{"compound": "BaMg5Au2", "space_group": "Immm", "method": "r2SCAN meta-GGA", "width of the photon-energy interval showing hyperbolic behaviour [eV]": 0.00, "chroma in the L*a*b* color space": 3.5, "perceptual lightness L*": 88, "a* (redness/greenness)": -1, "color coordinate b*": 3, "minimum plasma energy over polarizations [eV]": 4.44}
{"compound": "TiMn", "space_group": "Pm-3m", "method": "r2SCAN meta-GGA", "cell volume per atom [Å3/atom]": 13.9}
{"compound": "MgBe2Se3", "space_group": "Cc", "method": "Boltzmann equation in r2SCAN", "relative coherence contribution to the lattice thermal conductivity at 300 K (r2SCAN) [%]": 0.97, "ratio of maximum to minimum directional lattice thermal conductivity at 300 K from the Boltzmann transport equation with the r2SCAN functional": 1.06, "lattice contribution to the thermal conductivity along the least conducting axis at 300 K, calculated by solving the BTE with the r²SCAN functional [W/m-K]": 18.99, "average frequency-normalised phonon broadening at 300 K at the r2SCAN level [%]": 0.6, "r2SCAN BTE lattice thermal conductivity at 300 K, averaged over x, y and z [W/m-K]": 19.43}
{"compound": "ThHf2Fe9", "space_group": "R-3m", "method": "DFT (PBEsol)", "mean spin polarization of the phonon-limited electrical conductivity [%]": 22, "highest spin polarisation of the phonon-limited conductivity along any direction [%]": 22, "absolute value of the average spin polarisation of the phonon-limited current [%]": 22, "phonon-limited resistivity along the most conductive direction at 300 K [μΩ-cm]": 50.40}
{"compound": "Zn2TeS", "space_group": "Cm", "method": "derived from AMSET without the carriers' screening of phonons (r2SCAN's bands fitted to HSE06's, with spin-orbit coupling), and from the phonons' Boltzmann equation (r2SCAN)", "p-type zT_max at 600 K with κ_lat extrapolated from 300 K": 0.126}
{"compound": "Ca10As4O3", "space_group": "I4/mmm", "method": "r2SCAN+rVV10", "shear modulus [GPa]": 38, "modulus of elasticity in tension [GPa]": 95}
{"compound": "MgSiO3", "space_group": "Pm-3m", "method": "r2SCAN, without spin-orbit coupling, over all directions", "electron effective mass [m₀]": 0.47}
{"compound": "MgNi9O10", "space_group": "P-1", "method": "r2SCAN+U, with HSE06's ε∞", "static k value": 11.5}
{"compound": "Mn2Fe3Ga3", "space_group": "Pmmm", "method": "r2SCAN+DMFT at 600 K with a fixed double counting, paramagnetic, with an assumed rate for phonons", "electrical resistivity at 600 K from dynamical mean-field theory [μΩ-cm]": 155, "thermopower at 600 K from DMFT [uV/K]": -0.3}
{"compound": "Cd8TeS7", "space_group": "F-43m", "method": "HSE06 hybrid DFT", "E_f [eV atom⁻¹]": -0.73}
{"compound": "Ti5TaN6", "space_group": "C2/m", "method": "isotropic Eliashberg theory in r2SCAN", "superconducting transition temperature from isotropic Eliashberg theory [K]": 18.0}
{"compound": "Bi4In2Se9", "space_group": "P-3c1", "method": "HSE06+D3", "calculated band gap [eV]": 0.72}
{"compound": "CuAlTeS", "space_group": "I212121", "method": "TASK", "calculated direct–fundamental bandgap difference (TASK) [eV]": 0.00}
{"compound": "Sr3Ag2", "space_group": "R-3", "method": "r2SCAN meta-GGA", "E_f [eV atom⁻¹]": -0.24}
{"compound": "In3AlO6", "space_group": "R-3", "method": "PBEsol, with HSE06's band energies", "weighted hole mobility μ(m*_DOS/m_e)^(3/2) [cm²/(V s)]": 110, "hole mobility perpendicular to the c axis in a tetragonal, trigonal or hexagonal crystal [cm²/(V s)]": 2}
{"compound": "SrCoRuO5", "space_group": "C2/c", "method": "r2SCAN+U", "calculated direct band gap [eV]": 1.25}
{"compound": "SrCa3O4", "space_group": "R-3m", "method": "r2SCAN, Reuss's bound at 300 K", "Reuss bulk modulus K_R at 300 K (r2SCAN) [GPa]": 104.0}
{"compound": "ScTiRu2", "space_group": "Fm-3m", "system": "(211) facet", "method": "r2SCAN meta-GGA", "surface energy per unit area [J/m2]": 2.55}
{"compound": "Ca2InGe2", "space_group": "P4/mbm", "method": "DFT (PBEsol)", "compression modulus [GPa]": 51}
{"compound": "cubic Na3PSe4", "space_group": "I-43m", "method": "r2SCAN+rVV10", "E_f [eV atom⁻¹]": -0.90}
{"compound": "Ba2Si", "space_group": "Pnma", "method": "HSE06 hybrid DFT", "cell volume per atom [Å3/atom]": 38.6}
{"compound": "LN-type ZnSnO3", "method": "HSE06, on the structure from r2SCANh", "ε_∞ (HSE06)": 4.03}
{"compound": "SiTe", "space_group": "Cmc21", "method": "G0W0@r2SCAN, with spin-orbit coupling where it matters, at 300 K", "conduction-band density of states mass from G₀W₀ [m₀]": 0.62}
{"compound": "ilmenite NiTiO3", "space_group": "R-3", "experiment": "density = 5.08 g/cm³", "method": "r2SCAN meta-GGA", "theoretical density [g/cm³]": 5.13, "energy relative to competing phases [meV/atom]": -7, "cohesive energy of the solid [eV atom⁻¹]": 6.05}